Computed values

At the LAK ΔSCF on r²SCAN geometries level, a Hf atom (bonded to 4 O at 1.99 to 2.26 Å and 1 Ti at 3.10 Å; 2.5 Å into the monoclinic HfO2(001) from the electrode's outer plane) in a stack of MIM structure with a monoclinic HfO$_2$(001) dielectric and TiN(111) electrodes (remark: atoms' shifts narrowly missed their lab check; one small model of the interface; a final state screened by an electron from the metal, up to 1 eV under the poorly screened one; the oxide's binding energies are probably too high) shows an offset of the solid's Fermi-referenced Hf 4f binding energy from the vacuum-referenced Hf 4f ionization energy of gaseous HfF$_4$ of -9.27 eV. At the r²SCAN ΔSCF level, a Hf atom (bonded to 6 O at 2.05 to 2.20 Å and 1 Mo at 3.52 Å; 2.7 Å into the monoclinic HfO2(010) from the electrode's outer plane) in a stack of sandwich of m-phase HfO$_2$(010) between molybdenum (110) slabs (oxygen content raised by 5.6 atoms per nm²) (remark: atoms' shifts narrowly missed their lab check; one small model of the interface; a final state screened by an electron from the metal, up to 1 eV under the poorly screened one; the oxide's binding energies are probably too high) shows an offset of the solid's Fermi-referenced Hf 4f binding energy from the vacuum-referenced Hf 4f ionization energy of gaseous HfF$_4$ of -8.85 eV. According to HSE06 ΔSCF, the mean line of the regular Hf atoms inside the orthorhombic HfO2 in a stack of o-HfO$_2$(100)/a-SiO$_2$ heterostructure (remark: one small model of the interface) has a difference of the Hf 4f binding energy from that of gaseous HfF4 (the solid's counted from the valence band maximum of orthorhombic HfO2, and the gas's from the vacuum level) of -11.65 eV. At the r²SCAN ΔSCF on HSE06 geometries level, the mean line of the regular Hf atoms inside the amorphous HfO2 in a stack of HfO2 on Ga-terminated GaAs(001) (remark: one small model of the interface) shows a Hf 4f core-electron binding energy shift (ΔCEBE) from gas-phase HfF$_4$ (vacuum-level reference) to the solid (GaAs VBM reference) of -9.12 eV. At the LAK ΔSCF on r²SCAN geometries level, a Hf atom (bonded to 5 O at 2.03 to 2.35 Å and 1 Al at 3.03 Å; bonded to the added O; 2.6 Å into the monoclinic HfO2(001) from the electrode's outer plane) at interstitial O (2.1 Å into the monoclinic HfO2(001) from the electrode's outer plane) in a stack of (001)-oriented monoclinic HfO$_2$ between (001)-oriented Ti$_3$AlC electrodes (remark: atoms' shifts narrowly missed their lab check; one small model of the interface; includes a wider rearrangement of the stack; the stack's own moments are left out; a final state screened by an electron from the metal, up to 1 eV under the poorly screened one; the oxide's binding energies are probably too high) shows an offset of the solid's Fermi-referenced Hf 4f binding energy from the vacuum-referenced Hf 4f ionization energy of gaseous HfF$_4$ of -8.80 eV. According to PBEsol ΔSCF on HSE06 geometries, the mean line of the regular Hf atoms inside the amorphous HfO2 in a stack of HfO2 on GaN(0001) (remark: one small model of the interface) has a Hf 4f core-electron binding energy shift (ΔCEBE) from gas-phase HfF$_4$ (vacuum-level reference) to the solid (GaN VBM reference) of -9.87 eV. According to r²SCAN ΔSCF, a Hf atom (bonded to 5 O at 2.02 to 2.56 Å and 1 N at 2.29 Å; 2.6 Å into the amorphous HfO2 from the electrode's outer plane) in a stack of amorphous HfO2 between TaN(001) electrodes with 4.8 more O per nm² (remark: atoms' shifts narrowly missed their lab check; one small model of the interface; the stack has a lower, rebuilt form; a final state screened by an electron from the metal, up to 1 eV under the poorly screened one; the oxide's binding energies are probably too high) has an offset of the solid's Fermi-referenced Hf 4f binding energy from the vacuum-referenced Hf 4f ionization energy of gaseous HfF$_4$ of -8.19 eV. At the LAK ΔSCF on r²SCAN geometries level, a Hf atom (bonded to 6 O at 2.07 to 2.25 Å; 2.6 Å into the orthorhombic Hf0.5Zr0.5O2 from the electrode's outer plane that the polarization points towards) in a stack of orthorhombic Hf$_{0.5}$Zr$_{0.5}$O$_2$ film between (001)-oriented tungsten electrodes (remark: atoms' shifts narrowly missed their lab check; one small model of the interface; a final state screened by an electron from the metal, up to 1 eV under the poorly screened one; the oxide's binding energies are probably too high) shows an offset of the solid's Fermi-referenced Hf 4f binding energy from the vacuum-referenced Hf 4f ionization energy of gaseous HfF$_4$ of -8.84 eV. According to r²SCAN ΔSCF, a Hf atom (bonded to 4 O at 2.03 to 2.17 Å and 3 W at 3.03 to 3.61 Å; 3.0 Å into the monoclinic HfO2(010) from the electrode's outer plane) in a stack of monoclinic HfO2(010) between W(110) electrodes (remark: atoms' shifts narrowly missed their lab check; one small model of the interface; a final state screened by an electron from the metal, up to 1 eV under the poorly screened one; the oxide's binding energies are probably too high) has an offset of the solid's Fermi-referenced Hf 4f binding energy from the vacuum-referenced Hf 4f ionization energy of gaseous HfF$_4$ of -9.08 eV. At the LAK ΔSCF on r²SCAN geometries level, a Hf atom (bonded to 5 O at 2.03 to 2.24 Å; 2.9 Å into the orthorhombic Hf0.5Zr0.5O2 from the electrode's outer plane that the polarization points away from) in a stack of TiN(111)/orthorhombic Hf$_{0.5}$Zr$_{0.5}$O$_2$/TiN(111) stack (remark: atoms' shifts narrowly missed their lab check; one small model of the interface; the stack's own moments are left out; a final state screened by an electron from the metal, up to 1 eV under the poorly screened one; the oxide's binding energies are probably too high) shows an offset of the solid's Fermi-referenced Hf 4f binding energy from the vacuum-referenced Hf 4f ionization energy of gaseous HfF$_4$ of -8.92 eV. At the PBEsol ΔSCF on HSE06 geometries level, the mean line of the regular Hf atoms inside the amorphous HfO2 in a stack of HfO$_2$ film on the Si(001) substrate (remark: one small model of the interface) shows a difference of the Hf 4f binding energy from that of gaseous HfF4 (the solid's counted from the valence band maximum of Si, and the gas's from the vacuum level) of -8.50 eV. According to PBEsol ΔSCF on r²SCAN geometries, a Hf atom (bonded to 5 O at 2.02 to 2.19 Å, 1 F at 2.14 Å and 1 N at 2.19 Å; bonded to the added F; 2.2 Å into the amorphous HfO2 from the electrode's outer plane) at interstitial F (1.8 Å into the amorphous HfO2 from the electrode's outer plane) in a stack of MIM capacitor with TiN(001) electrodes, amorphous HfO$_2$ and amorphous SiO$_2$ dielectrics and 1.7 added O per nm² (remark: atoms' shifts narrowly missed their lab check; one small model of the interface; includes a wider rearrangement of the stack; a final state screened by an electron from the metal, up to 1 eV under the poorly screened one; the oxide's binding energies are probably too high) has an offset of the solid's Fermi-referenced Hf 4f binding energy from the vacuum-referenced Hf 4f ionization energy of gaseous HfF$_4$ of -8.69 eV.